Calculated properties

formula, symmetry, functional, result
ordered TiGe0.5Si0.5, "P21/m, monoclinic", r2SCAN, Drude plasma frequency 2.2 eV; Fermi velocity v_F (rms) 0.36 ×10⁶ m/s; total density of states at E_F (spin up + spin down) 0.23 per eV per atom; λ 0.12; electron–phonon transport coupling constant λ_tr 0.13; median phonon energy weighted by α_tr²F(ω)/ω 28 meV
Nb5Pd4As4, "I4/m, tetragonal", PBEsol, Drude plasma frequency 2.5 eV; Fermi velocity v_F (rms) 0.27 ×10⁶ m/s; ħω_ln 15 meV; Allen–Dynes root-mean-square phonon frequency ω_2 17 meV; λ⟨ω²⟩ 150 meV²; phonon energy ħω where cumulative λ(ω) reaches λ/2 15 meV
Ru4Al3B2, P4/mmm, r2SCAN, Drude plasma frequency 3.4 eV; Fermi velocity v_F (rms) 0.46 ×10⁶ m/s; ħω_ln 24 meV; Allen–Dynes root-mean-square phonon frequency ω_2 32 meV; λ⟨ω²⟩ 310 meV²; phonon energy ħω where cumulative λ(ω) reaches λ/2 20 meV
TiCuSi, Pnma, r2SCAN, ω_p (E ∥ a) 3.2 eV; plasma frequency along the b axis 2.3 eV; c-axis plasma frequency 2.4 eV
TbAl2Si2, P-3m1, r2SCAN, ω_p (E ∥ a) 5.7 eV; c-axis plasma frequency 1.7 eV
Zr3Ni4Ge4, "Immm, orthorhombic", r2SCAN, ω_p (E ∥ a) 2.3 eV; plasma frequency along the b axis 1.9 eV; c-axis plasma frequency 0.95 eV
BiIn3Te2, "I4/mmm, tetragonal", PBEsol+SOC, Drude plasma frequency 5.5 eV; Fermi velocity v_F (rms) 0.96 ×10⁶ m/s; ħω_ln 7.4 meV; Allen–Dynes root-mean-square phonon frequency ω_2 9.2 meV; λ⟨ω²⟩ 51 meV²; phonon energy ħω where cumulative λ(ω) reaches λ/2 8.6 meV
Mg3RhAu2In3, "P-62m, hexagonal", PBEsol+SOC, Drude plasma frequency 4.9 eV; Fermi velocity v_F (rms) 0.71 ×10⁶ m/s; ħω_ln 8.8 meV; Allen–Dynes root-mean-square phonon frequency ω_2 14 meV; λ⟨ω²⟩ 72 meV²; phonon energy ħω where cumulative λ(ω) reaches λ/2 8.2 meV
BaMg4In8, I4/mmm, r2SCAN, ω_p (E ∥ a) 5.8 eV; c-axis plasma frequency 6.0 eV
Hf2Zr2C3, "C2/m, monoclinic", PBEsol+SOC, Drude plasma frequency 3.6 eV; Fermi velocity v_F (rms) 0.46 ×10⁶ m/s; total density of states at E_F (spin up + spin down) 0.35 per eV per atom; λ 0.30; electron–phonon transport coupling constant λ_tr 0.32; median phonon energy weighted by α_tr²F(ω)/ω 29 meV
η′-Cu6Sn5, -, PBEsol, Drude plasma frequency 5.9 eV; Fermi velocity v_F (rms) 0.84 ×10⁶ m/s; total density of states at E_F (spin up + spin down) 0.33 per eV per atom; λ 0.32; electron–phonon transport coupling constant λ_tr 0.33; median phonon energy weighted by α_tr²F(ω)/ω 12 meV
ordered Sc1.5In0.5N, "P63/mmc, hexagonal", r2SCAN, Drude plasma frequency 4.1 eV; Fermi velocity v_F (rms) 0.53 ×10⁶ m/s; ħω_ln 24 meV; Allen–Dynes root-mean-square phonon frequency ω_2 36 meV; λ⟨ω²⟩ 360 meV²; phonon energy ħω where cumulative λ(ω) reaches λ/2 28 meV
TiW3, "Immm, orthorhombic", r2SCAN, Drude plasma frequency 5.8 eV; Fermi velocity v_F (rms) 0.52 ×10⁶ m/s; total density of states at E_F (spin up + spin down) 0.76 per eV per atom; λ 0.37; electron–phonon transport coupling constant λ_tr 0.36; median phonon energy weighted by α_tr²F(ω)/ω 21 meV
LaIrIn5, "P4/mmm, tetragonal", PBEsol+SOC, Drude plasma frequency 4.4 eV; Fermi velocity v_F (rms) 0.71 ×10⁶ m/s; ħω_ln 11 meV; Allen–Dynes root-mean-square phonon frequency ω_2 13 meV; λ⟨ω²⟩ 44 meV²; phonon energy ħω where cumulative λ(ω) reaches λ/2 11 meV
YCoSi2, Cmcm, r2SCAN, Drude plasma frequency 4.7 eV; Fermi velocity v_F (rms) 0.57 ×10⁶ m/s; total density of states at E_F (spin up + spin down) 0.42 per eV per atom; λ 0.48; electron–phonon transport coupling constant λ_tr 0.49; median phonon energy weighted by α_tr²F(ω)/ω 18 meV
CsCl-type ScIr, -, PBEsol+SOC, Drude plasma frequency 3.0 eV; Fermi velocity v_F (rms) 0.55 ×10⁶ m/s; total density of states at E_F (spin up + spin down) 0.18 per eV per atom; λ 0.04; electron–phonon transport coupling constant λ_tr 0.04; median phonon energy weighted by α_tr²F(ω)/ω 14 meV